{"formula": "clean p(2×2)-reconstructed Si(100) surface with asymmetric dimers", "case": "band of the rock of CH3 bonded to Si (mixed with the antisymmetric Si-C stretch of CH3 bonded to Si; the 2nd highest in wavenumber of 3 such; 2 modes per cell) at the reacting site after the step SiMe3Cl → SiMe3* + Cl*, 1.2 nm² cell", "xc": "r2SCAN+rVV10", "remark": "the product may have lower forms", "share of the named motion in the band [%]": 56}
{"formula": "SiO₂ (amorphous, surface OH: 4.1 nm⁻²)", "case": "band of the rock of CH3 bonded to C (mixed with the C-C stretch of CH2 bonded to C and Si; skeletal bend at Si bonded to C and three O; the lower in wavenumber of 2 such; one mode per cell) at the reacting site after the step O-H* + Si(nPr)(OMe)3 → O-Si(nPr)(OMe)2* + MeOH, 1.5 nm² cell", "xc": "r2SCAN+rVV10", "remark": "one small patch, and a learned potential made the glass; the product may have lower forms", "share of the named motion in the band [%]": 31}
{"formula": "otherwise H-covered Ge(001)-2×1, with its top layer of Si", "case": "band of the wag of SiH2 bonded to two Ge (mixed with the bend of SiH bonded to Cl and two Ge; one mode per cell) at the reacting site before the step Cl* + H* → HCl(g) (with both atoms from the first of two neighbouring top atoms that aren't dimerised (SiH-Cl and SiH-H); each site atom also has an outer H), 2.6 nm² cell", "xc": "r2SCAN+rVV10", "share of the named motion in the band [%]": 67}
{"formula": "(0001)-oriented α-Al₂O₃ with a hydroxylated surface (15.3 bridging OH sites/nm²)", "case": "band of the bend of OH bonded to two Al and Hf (mixed with the rock of CH3 bonded to O; the highest in wavenumber of 3 such; one mode per cell) at the reacting site after the step O-H* + Hf(MeCp)2Me(OMe) → O-Hf(MeCp)2(OMe)* + CH4, 1.4 nm² cell", "xc": "r2SCAN+rVV10", "remark": "the product may have lower forms", "share of the named motion in the band [%]": 40}
{"formula": "hydroxylated m-HfO₂(-111) with 2.3 terminal and 2.3 bridging OH groups per nm²", "case": "band of the bend of OH bonded to Hf (one mode per cell) at the reacting site before the step OH* + aniline → NHPh* + H2O, 1.3 nm² cell", "xc": "r2SCAN+rVV10", "share of the named motion in the band [%]": 78}